DFT results

compound, space group, system, functional, remark, result
MgZnSeS, P3m1, self-trapped electron, DFT-r2SCAN, no self-trapped carrier was found, E_ST 0.00 eV
MgTeO4, P2/c, self-trapped electron, DFT-r2SCAN, -, E_ST 0.05 eV; level position below the CBM 1.45 eV; structural distortion energy ΔE_dist 1.40 eV; hopping energy barrier E_hop 0.05 eV
GaS, R-3m, self-trapped hole polaron, r2SCAN+rVV10, no self-trapped carrier was found, E_ST 0.00 eV
Ba2Hf3O8, C2/m, self-trapped hole polaron, DFT-r2SCAN, -, E_ST 0.82 eV; level position above the VBM 2.20 eV; structural distortion energy ΔE_dist 1.38 eV
Cu2HgSiSe2S2, Fmm2, self-trapped electron polaron, DFT-r2SCAN, no self-trapped carrier was found, E_ST 0.00 eV
DyPdBi, F-43m, self-trapped hole, DFT-r2SCAN, no self-trapped carrier was found, E_ST 0.00 eV
rock-salt SrO, Fm-3m, self-trapped electron, DFT-r2SCAN, no self-trapped carrier was found, E_ST 0.00 eV
CaPdP2O7, Imma, self-trapped hole polaron, DFT-r2SCAN, no self-trapped carrier was found, E_ST 0.00 eV